ordered AlAs0.5Sb0.5 in No. 160, neutral antimony-on-arsenic antisite defect (Sb_As), periodic cell with 28 atoms
functional: PBE
average outward breathing displacement of the defect's nearest neighbours: 0.147 Å
maximum host-atom displacement: 0.161 Å

InGa2Se3 in No. 156, neutral gallium vacancy (V_Ga) (site 1 of 4), periodic cell with 36 atoms
functional: PBE+D3(BJ)
average outward breathing displacement of the defect's nearest neighbours: -0.593 Å
maximum host-atom displacement: 1.198 Å

Ca6BiSiN2 in No. 225, neutral calcium vacancy (V_Ca), periodic cell with 40 atoms
functional: r²SCAN
average outward breathing displacement of the defect's nearest neighbours: 0.150 Å
maximum host-atom displacement: 0.163 Å

Sn3In in Pm-3m, neutral Sn vacancy, 32-atom cell
functional: PBE
average outward breathing displacement of the defect's nearest neighbours: -0.060 Å
maximum host-atom displacement: 0.105 Å

NbTi3O8 in No. 25, neutral oxygen vacancy (V_O) (site 5 of 6), periodic cell with 24 atoms
functional: r²SCAN
average outward breathing displacement of the defect's nearest neighbours: 0.010 Å
maximum host-atom displacement: 0.170 Å

In2GaAl3N6 in Cm, neutral N vacancy (site 1 of 6), 36-atom cell
functional: PBEsol
average outward breathing displacement of the defect's nearest neighbours: 0.020 Å
maximum host-atom displacement: 0.251 Å

ordered Ga0.5Al0.5P in No. 156, neutral gallium vacancy (V_Ga) (site 2 of 3), periodic cell with 36 atoms
functional: LDA
average outward breathing displacement of the defect's nearest neighbours: -0.215 Å
maximum host-atom displacement: 0.244 Å

SnGe7 in Amm2, neutral Sn-on-Ge antisite (site 5 of 5), 32-atom cell
functional: PBEsol
average outward breathing displacement of the defect's nearest neighbours: 0.119 Å
maximum host-atom displacement: 0.126 Å

Pb3SeTe2 in No. 164, neutral lead-on-tellurium antisite defect (Pb_Te), periodic cell with 24 atoms
functional: PBE
average outward breathing displacement of the defect's nearest neighbours: -0.008 Å
maximum host-atom displacement: 0.068 Å

NaCdP in No. 186, neutral sodium vacancy (V_Na), periodic cell with 24 atoms
functional: r²SCAN
average outward breathing displacement of the defect's nearest neighbours: -0.041 Å
maximum host-atom displacement: 0.149 Å

GaAl2Sb3 in No. 8, neutral antimony vacancy (V_Sb) (site 1 of 4), periodic cell with 36 atoms
functional: PBEsol
average outward breathing displacement of the defect's nearest neighbours: -0.313 Å
maximum host-atom displacement: 0.821 Å

TaGe2 in No. 153, neutral tantalum vacancy (V_Ta), periodic cell with 27 atoms
functional: PBE
average outward breathing displacement of the defect's nearest neighbours: -0.056 Å
maximum host-atom displacement: 0.140 Å

Hf2SnSiO8 in No. 119, neutral tin-on-hafnium antisite defect (Sn_Hf) (4-fold site), periodic cell with 48 atoms
functional: PBE
average outward breathing displacement of the defect's nearest neighbours: -0.038 Å
maximum host-atom displacement: 0.101 Å

SnReS4 in No. 187, neutral sulfur vacancy (V_S) (next to 3 Sn), periodic cell with 24 atoms
functional: PBE+D3(BJ)
average outward breathing displacement of the defect's nearest neighbours: -0.058 Å
maximum host-atom displacement: 0.163 Å

NaLiNb2O6 in R3, neutral O vacancy (4-fold site), 40-atom cell
functional: PBEsol
average outward breathing displacement of the defect's nearest neighbours: 0.033 Å
maximum host-atom displacement: 0.146 Å

Ga6TeSe5 in No. 8, neutral tellurium-on-selenium antisite defect (Te_Se) (site 5 of 5), periodic cell with 36 atoms
functional: PBE+D3(BJ)
average outward breathing displacement of the defect's nearest neighbours: 0.068 Å
maximum host-atom displacement: 0.081 Å